First-principles data

α-aluminium oxide, nearest-neighbor F_O–Ge_Al pair, charge -1, spin 1/2, about C1 symmetry, nucleus: F with 3 Al at 1.80 to 2.02 Å, part of the defect, 2.24 Å from the atom with the most spin / PBEsol on HSE06 geometries (remark: this charge is never the stable one) / integrated spin magnetization in the atom's Voronoi volume 0.023 electrons
tungsten mononitride (WN) [Pm-3m], In impurity, chemical potentials bounded by the elemental phases or spontaneous vacancy formation, competing compounds not considered / PBEsol on r2SCAN geometries (remark: not checked against measurements) / W-rich equilibrium activation enthalpy of interstitial diffusion, with its most stable site as the zero of energy 5.85 eV / N-rich equilibrium activation enthalpy of interstitial diffusion, with its most stable site as the zero of energy 6.94 eV